DFT results

Calculations on Cl₆Cs₂S (space group Fm3̄m) with r²SCAN yield an energy of formation of -1.21 eV/atom. With mBEEF, we obtain for CuLuO₂ (space group P6₃/mmc) an energy of formation of -2.59 eV/atom.